{"formula": "α-Al2O3(0001), initially bare, with O replaced by 2 F at 10.2 per nm²", "case": "recoil ejection of AlF from the surface, single trajectory, E_recoil = 19.17 eV, AlF with its bridging ligands kicked collectively along the outward normal, 1 Al–O + 3 Al–F + 1 F–Al bonds to the surface, Al depth 2.74 Å below the top atom, cell area 1.37 nm², 0 K", "xc": "r²SCAN molecular dynamics", "ΔE_pot at 72.32 fs [eV]": 9.05, "ΔE_pot at 113.93 fs [eV]": 11.70, "ΔE_pot at 163.69 fs [eV]": 13.36, "ΔE_pot at 218.76 fs [eV]": 12.85, "ΔE_pot at 293.63 fs [eV]": 11.86}
{"formula": "Si(111), with one H on each top Si atom, after 5.2 exchanges per nm² of H for Cl", "case": "one impact of a neutral 25 eV Ar atom, incident along the normal, aimed at a point 0.1 Å from the highest Si atom, on a line that passes 0.10 Å from H 1.5 Å above the top and 0.10 Å from Si at the top, slab at 0 K, depths below the host's highest atom, negative above it", "xc": "r²SCAN molecular dynamics", "remark": "one trajectory, not a mean", "ΔE_pot at 35.1 fs [eV]": 8.90, "ΔE_pot at 46.5 fs [eV]": 10.07, "ΔE_pot at 110 fs [eV]": 15.12, "ΔE_pot at 193.6 fs [eV]": 13.67, "ΔE_pot at 268.4 fs [eV]": 11.42, "ΔE_pot at 308 fs [eV]": 11.53}